rev-vdW-DF2 gives GeAs$_{4}$Te$_{7}$ [P$\bar{3}$m1] an energy of formation of -0.02 eV per atom. HSE06 hybrid DFT gives BiSnI2 [R-3m] a theoretical band gap of 0.60 eV. r2SCAN meta-GGA predicts that PuCoGa$_{5}$ [P4/mmm] has an energy of formation of -0.42 eV per atom. r2SCAN meta-GGA predicts that RbPd2Bi [R-3m] has a volume of 29.5 Å³ per atom. r2SCAN meta-GGA predicts that Gd$_{3}$Mg [I4/mmm] has a net moment of 6.22 μB per atom. DFT (PBEsol) predicts that ThCoH$_{3}$ [Cmcm] has an energy of formation of -0.47 eV per atom. HSEsol predicts that AgMg$_{2}$AlS$_{4}$ [Pmn2$_{1}$] has a net moment of 0.00 μB per atom. r2SCAN meta-GGA predicts that Zn$_{2}$Sn$_{2}$SbP$_{3}$ [R3m] has a volume of 24.7 Å³ per atom. r²SCAN+U gives Mn2InO4 [R3m] a theoretical band gap of 0.58 eV. r²SCAN+rVV10 gives trigonal Rb₂NbVH₆ [#164] a net moment of 0.00 μB per atom. r2SCAN meta-GGA predicts that CoPt2Se4 [C2/m] has a largest atomic moment of 1.64 μB, a magnetisation of 0.00 T, a size of the spin polarisation at Fermi level of 0.0 % and a lead of parallel spins over the best other order of -13 meV per magnetic atom. DFT (PBE) predicts that Lu$_{4}$Ta$_{2}$O$_{11}$ [C2/m] has an energy of formation of -3.25 eV per atom.